Simulation summary

Cu2AsCl6 (space group C2/c) by r2SCAN+U+rVV10 -> magnetic moment at the Cu site 0.31 μ_B
Sr8As2P3 (space group Cmmm) by r2SCAN+rVV10 -> calculated bandgap energy 0.00 eV